{"formula": "clean monoclinic ZrO2(-111) surface", "case": "surface Zr atom (bonded to 6 O and H; 0.9 Å below the adsorbate-free surface's top heavy atom) beside reacted B2H6 (rearranged), areal coverage of 0.75 per square nanometer", "xc": "PBEsol ΔSCF on r²SCAN+rVV10 geometries", "remark": "its lab check passed, but had no case like this; other products may be lower; less sure for a transition metal in a compound", "Zr 3d5/2 binding energy shift relative to the substrate peak [eV]": 0.00}